{"compound": "US2I2", "space_group": "C2/m, no. 12", "method": "r2SCAN+rVV10", "area-normalized exfoliation energy [meV/Å²]": 11.2, "layer exfoliation energy (ΔE_exf) [meV atom⁻¹]": 55, "exfoliation energy for a more favorable stacking order [meV/Å²]": 12.2}